DFT (PBE) gives TiScLa$_{2}$O$_{6}$ (P4/mmm) (at 4 GPa) (remark: doubtful) a magnetic moment per atom of 0.04 μB/atom.
DFT (r2SCAN) predicts that MnCuO$_{3}$ (R$\bar{3}$) has a magnetic moment per atom of 0.40 μB/atom.
DFT (PBEsol) gives HMnO$_{2}$ (Pmn2$_{1}$) (remark: not the ground state) a magnetic moment per atom of 0.99 μB/atom.
PW91 gives OsCo (Pm-3m) (on the lattice of FeCo) a magnetic moment per atom of 0.59 μB/atom.
PBE+U predicts that Co2Ni9ZnO16 (P-4m2) has a magnetic moment per atom of 0.00 μB/atom.
DFT (PBEsol) gives Co2PtAl (Pmmm) a magnetic moment per atom of 0.59 μB/atom.
DFT (PBEsol) gives MnMgCaO$_{4}$ (Fmm2) a magnetic moment per atom of 0.00 μB/atom.
DFT (PBEsol) gives RuPbO$_{3}$ (I4/mcm) a magnetic moment per atom of 0.25 μB/atom.
DFT (PBE) gives NiRhCo$_{2}$P$_{2}$ (P$\bar{6}$2m) (-1% uniaxial strain along [0001]) a magnetic moment per atom of 0.12 μB/atom.
RPBE predicts that NiMnP (P$\bar{6}$2m) has a magnetic moment per atom of 0.82 μB/atom.
PBE0 predicts that FeNaKF$_{4}$ (I4mm) (at 6 GPa) has a magnetic moment per atom of 0.00 μB/atom.
DFT (r2SCAN) predicts that CrNaCsO$_{3}$ (Cmcm) has a magnetic moment per atom of 0.33 μB/atom.
PBE+U gives Ni$_{9}$GdSi$_{4}$ (I4/mcm) a magnetic moment per atom of 0.52 μB/atom.
DFT (PBE) gives Tl$_{2}$PrLi (R$\bar{3}$m) (-3.6% biaxial strain in the (10-10) plane) a magnetic moment per atom of 0.00 μB/atom.
PW91 gives PdCoNi$_{2}$ (P4/mmm) (remark: doubtful) a magnetic moment per atom of 0.86 μB/atom.
AM05 predicts that Al$_{2}$PtCo (P4/mmm) has a magnetic moment per atom of 0.18 μB/atom.
AM05 predicts that perovskite RbMnF3 (Pm-3m) (-2% biaxial strain in the (001) plane) has a magnetic moment per atom of 0.00 μB/atom.
DFT (r2SCAN) gives Sn$_{3}$PbCo$_{3}$Mn (R3) a magnetic moment per atom of 0.73 μB/atom.
DFT (PBEsol) gives HfVTi2O8 (Cmmm) (-0.8% uniaxial strain along [100]) a magnetic moment per atom of 0.08 μB/atom.
SCAN gives GaFe$_{6}$As (P$\bar{6}$m2) (spins ferromagnetic) a magnetic moment per atom of 1.91 μB/atom.
DFT (PBEsol) gives TiCaAsCl (Pmm2) (remark: doubtful) a magnetic moment per atom of 0.48 μB/atom.
vdW-DF2 predicts that InCrO3 (R3c) (+2% biaxial strain in the (10-10) plane) has a magnetic moment per atom of 0.60 μB/atom.
PBE+U gives Sr2Cu2CrO5 (Immm) a magnetic moment per atom of 0.00 μB/atom.
RPBE gives C14 TaCo2 (P63/mmc) (spins ferromagnetic) a magnetic moment per atom of 0.19 μB/atom.